| Crystal | Symmetry | Functional | Result |
|---|---|---|---|
| rhombohedral SrHfSb2 | R-3m | r²SCAN+rVV10 | strontium 4d density of states at the Fermi energy per eV per strontium atom 0.13; hafnium 5d density of states at the Fermi energy per eV per hafnium atom 0.28; antimony 5s density of states at the Fermi energy per eV per antimony atom 0.002; antimony 5p density of states at the Fermi energy per eV per antimony atom 0.12 |
| tetragonal La2PdCu3Zn4 | P-4m2 | DFT (r2SCAN) | lanthanum 5d density of states at the Fermi energy per eV per lanthanum atom 1.46; lanthanum 4f density of states at the Fermi energy per eV per lanthanum atom 0.11; palladium 4d density of states at the Fermi energy per eV per palladium atom 0.16; copper 3d density of states at the Fermi energy per eV per copper atom 0.084; zinc 3d density of states at the Fermi energy per eV per zinc atom 0.010 |
| orthorhombic Mg2FeRuGe2 | Ibam | DFT (r2SCAN) | iron 3d density of states at the Fermi energy per eV per iron atom 0.30; ruthenium 4d density of states at the Fermi energy per eV per ruthenium atom 0.42; germanium 4s density of states at the Fermi energy per eV per germanium atom 0.021; germanium 4p density of states at the Fermi energy per eV per germanium atom 0.19 |
| monoclinic TiTaNb2Mo | P21/m | DFT (r2SCAN) | titanium 3d density of states at the Fermi energy per eV per titanium atom 1.45; tantalum 5d density of states at the Fermi energy per eV per tantalum atom 0.82; niobium 4d density of states at the Fermi energy per eV per niobium atom 0.81; molybdenum 4d density of states at the Fermi energy per eV per molybdenum atom 0.60 |
| Sr4PdAu2 | Cm | DFT (r2SCAN) | strontium 4d density of states at the Fermi energy per eV per strontium atom 0.58; palladium 4d density of states at the Fermi energy per eV per palladium atom 0.078; gold 5d density of states at the Fermi energy per eV per gold atom 0.033 |
| cubic Ta6WAl | Pm-3 | DFT (r2SCAN) | tantalum 5d density of states at the Fermi energy per eV per tantalum atom 0.78; tungsten 5d density of states at the Fermi energy per eV per tungsten atom 1.05; aluminum 3p density of states at the Fermi energy per eV per aluminum atom 0.11 |
| cubic SrNi3P3 | Pm-3n | DFT (r2SCAN) | strontium 4d density of states at the Fermi energy per eV per strontium atom 0.23; nickel 3d density of states at the Fermi energy per eV per nickel atom 0.66; phosphorus 3p density of states at the Fermi energy per eV per phosphorus atom 0.48 |
| tetragonal Zr3Mn2Pt | P4/mmm | DFT (r2SCAN) | zirconium 4d density of states at the Fermi energy per eV per zirconium atom 0.93; manganese 3d density of states at the Fermi energy per eV per manganese atom 0.94; platinum 5d density of states at the Fermi energy per eV per platinum atom 0.28 |